According to r2SCAN, lacunar spinel Mo4AlS8 [F-43m] has a G of 54.6 GPa, a Young modulus of 138 GPa, a ν of 0.27, a density ρ of 4.73 g/cm^3, an incompressibility K of 98.3 GPa and an elastic anisotropy index Aᵁ of 0.09.